Simulation summary

rhombohedral Nb2AuC [R-3m, No. 166], gold-site copper (Cu_Au), 1 in 7 / DFT-LDA (remark: doubtful: it includes the strain energy of another functional's geometry) / substitution energy 0.97 eV
SrMg9Y2 [C2/m], Ca substituting for Mg (site 2 of 3), 1 in 27 / DFT (PBEsol) / substitution energy 0.44 eV